Calculated properties

Within hybrid DFT (HSE06), BrMoS [F$\bar{4}$3m] is found to have a calculated lowest direct bandgap of 1.87 eV. Within hybrid DFT (HSE06), CdV2O2Cl4 [P21/c] is found to have a calculated bandgap energy of 3.07 eV. AgC$_4$CuRb$_2$ [P$\bar{3}$m1] was studied in hybrid DFT (HSE06), where its formation enthalpy equals 0.35 eV/atom. Within G0W0 from r²SCAN, Ba$_2$P$_2$Zn [Ibam] is found to have a minimum direct G0W0 band gap (r2SCAN starting point) of 1.58 eV and a smallest vertical gap minus band gap by single-shot GW on r2SCAN orbitals of 0.16 eV. AlO$_6$Pb$_2$Sb [R3] was studied in r²SCAN+rVV10, where its K$_0$ equals 45 GPa. Within DFT (r2SCAN), CaGeHRu [P4/nmm] is found to have a D$_{calc}$ of 5.36 g cm⁻³, an energy above the lowest-energy combination of other phases of 119 meV atom⁻¹, a cohesive energy (E$_{coh}$) of 4.16 eV/atom and a total density of states (TDOS) at E$_F$ of 0.40 per eV per atom. KLaO$_3$Pt [Pmmn] was studied in hybrid DFT (HSE06), where its calculated lowest direct bandgap equals 1.70 eV. Within DFT (r2SCAN), Li$_2$NO$_2$P [Cmc2$_1$] is found to have a D$_{calc}$ of 2.64 g cm⁻³, an energy above the lowest-energy combination of other phases of -7 meV atom⁻¹ and a cohesive energy (E$_{coh}$) of 4.89 eV/atom. B$_2$Ir$_3$Tm [P6/mmm] was studied in DFT (PBE), where its V/N equals 13.4 Å3/atom. CClIO$_3$Tl$_4$ [Pmm2] was studied in r²SCAN+rVV10, where its calculated lowest direct bandgap equals 2.35 eV. Within DFT (r2SCAN), Mn$_7$O$_{12}$Po [Im$\bar{3}$] (remark: the magnetic order is undecided) is found to have a net magnetic moment μ of 1.05 μB/atom. CaCs$_2$F$_4$ [I4/mmm] was studied in DD-r²SCANH with spin-orbit coupling, where its offset of the lowest direct gap above the band gap computed with DD-r²SCANH equals 0.14 eV. Fe$_5$O$_8$ [F$\bar{4}$3m] was studied in DFT (r2SCAN), where its D$_{calc}$ equals 4.69 g cm⁻³, its energy above the lowest-energy combination of other phases equals 167 meV atom⁻¹, its cohesive energy (E$_{coh}$) equals 5.00 eV/atom and its total density of states (TDOS) at E$_F$ equals 0.22 per eV per atom. Within r²SCAN+D4, Cl$_2$H$_2$O$_4$Se [Cm] is found to have a formation enthalpy of -0.54 eV/atom. LaRu$_2$Zn$_3$ [P6/mmm] was studied in DFT (r2SCAN), where its D$_{calc}$ equals 8.69 g cm⁻³, its cohesive energy (E$_{coh}$) equals 3.68 eV/atom and its total density of states (TDOS) at E$_F$ equals 0.64 per eV per atom. Within r²SCAN+rVV10, Na2LaGdTe4 [Cccm] is found to have a V/N of 32.6 Å3/atom. ClCoS [P6$_3$mc] was studied in r²SCAN+rVV10, where its D$_{calc}$ equals 4.05 g cm⁻³, its energy above the lowest-energy combination of other phases equals 78 meV atom⁻¹ and its cohesive energy (E$_{coh}$) equals 3.84 eV/atom. BaCaSn [P-62m] was studied in DFT (PBE), where its D$_{calc}$ equals 4.26 g cm⁻³, its cohesive energy (E$_{coh}$) equals 2.97 eV/atom and its total density of states (TDOS) at E$_F$ equals 0.02 per eV per atom. Cu$_4$NiO$_5$ [C2] was studied in DFT (r2SCAN), where its calculated lowest direct bandgap equals 0.68 eV. Ge$_4$MnTe$_5$ [P3m1] was studied in DFT (r2SCAN), where its V/N equals 30.0 Å3/atom. RhAsTe [P213] was studied in DFT (r2SCAN), where its formation enthalpy equals -0.55 eV/atom. Within DFT (r2SCAN), CuNTi$_2$Zr [Cmcm] is found to have a net magnetic moment μ of 0.00 μB/atom. ferrous perrhenate (FeRe$_2$O$_8$) [P$\bar{3}$m1] was studied in DFT (r2SCAN), where its V/N equals 16.1 Å3/atom. Within hybrid DFT (HSE06), disodium disulfate (Na$_2$S$_2$O$_7$) [Fmm2] is found to have a net magnetic moment μ of 0.00 μB/atom.